Simulation summary

formula & symmetry & method & result \\
\hline
HfPt₂Zn & Fm3̄m & r2SCAN & colour CIELAB (L*) 74; colour CIELAB (a*) 22; colour CIELAB (b*) 25; colour CIELAB (C*) 33 \\
C₁₀H₁₄AgNO₆S & P2₁ & r2SCAN+rVV10 & electron mass (along b) 8.9 m_e; electron mass (along [101]) 11 m_e \\
Rb₄Ce₃PaS₈ & R3̄m & r2SCAN+rVV10 & sizes of spin moments (with spin-orbit coupling, Ce) 1.05 μB; sizes of spin moments (with spin-orbit coupling, Pa) 1.03 μB; net spin moment (with spin-orbit coupling) 4.81 μB per formula unit \\
NaTlF₄ & P4/mmm & r2SCAN shifted to the HSE06 gap & refractive index at 589 nm (across c) 1.65; refractive index at 589 nm (along c) 1.62 \\